Computed values

| compound | symmetry | case | experiment | method | remark | result |
|---|---|---|---|---|---|---|
| CuFeI4 | I-4 | - | - | r2SCAN | not the ground state | density 4.652 g/cm³; mean distance to the nearest neighbour 2.573 Å; lattice constant a 6.244 Å; lattice constant c 11.48 Å; mean distance from the Cu site to its 4 nearest neighbours 2.598 Å |
| W2O3 | P63/mmc | - | - | rVV10 | - | density 11.81 g/cm³; mean distance to the nearest neighbour 2.130 Å; lattice constant a 2.828 Å; lattice constant c 16.88 Å; mean distance from the O site to its first shell of neighbours 2.217 Å |
| V3TaRu2 | P4/mmm | - | - | r2SCAN | - | density 10.54 g/cm³; mean distance to the nearest neighbour 2.623 Å; lattice constant a 3.023 Å; lattice constant c 9.242 Å; mean distance from the Ta site to its 8 nearest neighbours 2.681 Å |
| ZrMo3Ge2 | I4mm | - | - | r2SCAN | - | density 8.517 g/cm³; mean distance to the nearest neighbour 2.683 Å; lattice constant a 3.889 Å; lattice constant c 13.52 Å; mean distance from the Mo site to its first shell of neighbours 2.733 Å |
| LuScV2O8 | I-4 | - | - | HSE06 | - | density 5.722 g/cm³; mean distance to the nearest neighbour 1.802 Å; lattice constant a 4.905 Å; lattice constant c 10.85 Å; mean distance from Lu to its 8 nearest neighbours 2.311 Å; mean distance from Sc to its 8 nearest neighbours 2.255 Å |
| KIF | I4/mmm | - | - | HSE06 | - | density 3.585 g/cm³; mean distance to the nearest neighbour 2.596 Å; lattice constant a 4.069 Å; lattice constant c 20.70 Å; mean distance from the K site to its 5 nearest neighbours 2.823 Å |
| ScSi | Pnma | - | ScSi (CrB type, Cmcm): density 3.36 g/cm³ | r2SCAN | - | density 3.348 g/cm³; mean distance to the nearest neighbour 2.592 Å; lattice constant a 7.400 Å; lattice constant b 3.666 Å; lattice constant c 5.342 Å; mean distance from the Sc site to its 7 nearest neighbours 2.831 Å |
| Sc3Co6AlIn2 | C2/m | - | - | r2SCAN | - | density 7.326 g/cm³; mean distance to the nearest neighbour 2.587 Å; lattice constant a 8.707 Å; lattice constant b 5.966 Å; lattice constant c 6.746 Å; β of the conventional cell 105.4 ° |
| Li2SrTiO4 | I-42m | - | - | r2SCAN | - | density 3.687 g/cm³; mean distance to the nearest neighbour 1.960 Å; lattice constant a 5.313 Å; lattice constant c 6.808 Å; mean distance from the Sr site to its 8 nearest neighbours 2.641 Å |
| NbVN2 | Pmm2 | superlattice with 2/2 periodicity | - | PBEsol | - | density 7.472 g/cm³; mean distance to the nearest neighbour 2.115 Å; lattice constant a 2.748 Å; lattice constant b 2.839 Å; lattice constant c 9.792 Å; mean distance from Nb to its 6 nearest neighbours 2.170 Å |
| TiRhPtAu | Pmmm | - | - | r2SCAN | - | density 14.85 g/cm³; mean distance to the nearest neighbour 2.736 Å; lattice constant a 3.777 Å; lattice constant b 3.958 Å; lattice constant c 4.060 Å; mean distance from the Ti site to its 12 nearest neighbours 2.781 Å |
| Ba2CoZnN | P4/mmm | - | - | PBEsol | - | density 6.045 g/cm³; mean distance to the nearest neighbour 2.507 Å; lattice constant a 5.688 Å; lattice constant c 3.507 Å; mean distance from the Co site to its 2 nearest neighbours 1.753 Å |
| Mg4Cd2Te5Se | P1 | - | - | r2SCAN | - | density 4.356 g/cm³; mean distance to the nearest neighbour 2.718 Å; lattice constant a 7.851 Å; lattice constant b 7.854 Å; lattice constant c 7.863 Å; mean distance from Te to its 4 nearest neighbours 2.806 Å |
| KLiO | P4/nmm | - | - | HSE06 | - | density 2.601 g/cm³; mean distance to the nearest neighbour 2.269 Å; lattice constant a 3.543 Å; lattice constant c 6.310 Å; mean distance from the Li site to its 8 nearest neighbours 2.275 Å |
| BaZnO2 | Cmcm | at 8 GPa | - | HSE06 | - | density 6.738 g/cm³; mean distance to the nearest neighbour 2.134 Å; mean distance from the Ba site to its 7 nearest neighbours 2.733 Å |
| W8AlC3 | P422 | - | - | r2SCAN | - | density 16.70 g/cm³; mean distance to the nearest neighbour 2.318 Å; lattice constant a 5.526 Å; lattice constant c 4.994 Å; mean distance from Al to its 10 nearest neighbours 2.513 Å; mean distance from C to its 10 nearest neighbours 2.387 Å |